Calculated properties

MgN6 (Fddd) | r2SCAN (remark: doubtful: two programs disagree under PBEsol) | mean atomic volume 17.2 Å³/atom
MgCd2HgTe4 (P-42m), under 3 GPa pressure | HISS | theoretical minimum direct energy gap 1.990 eV
Ba2ZrNbO6 (Fm-3m), under 4 GPa pressure | PBEsol | ρ(300 K) 13.5 μΩ-cm
Ta3Mo4 (R-3m) | PET-OMAD-S (machine-learned potential) | bulk modulus B_0 227 GPa
MgZnAl (P-62m) | HSE06 (remark: without LO-TO splitting) | ω_max(Γ) 290 cm⁻¹
Y3Ir2CuAl3 (P-62m) | TM (remark: doubtful: it includes the strain energy of another functional's geometry) | ΔH_f -0.67 eV per atom
CsInO2 (R-3m) | PBEsol | Θ_D (elastic) 326.5 K
Cs2Li4AsSb (Pmm2) | PBEsol+D3(BJ)+SOC | bulk modulus B_0 21 GPa